Simulation summary

- amorphous InGaZnO4 of low density (5.24 g/cm³), In atom (with a share of the trapped electrons; neighbours O at 2.09, 2.19, 2.21 and 2.57 Å; nearest metal In at 2.74 Å; 1.56 Å from the defect) at an O vacancy holding one H (charge -1; as H on metal; the missing O was bonded to 2 In and 1 Ga; nearest metals In at 1.6 Å, In at 2.0 Å, In at 2.9 Å, In at 3.5 Å and Ga at 3.5 Å): r²SCAN (remark: such values missed their lab check, which had only other elements; a learned potential made the glass; metals trap two of the electrons, and in HSE06 such forms are almost never as stable as charge +1) C_Q(¹¹⁵In) -348 MHz, quadrupolar asymmetry parameter η_Q 0.09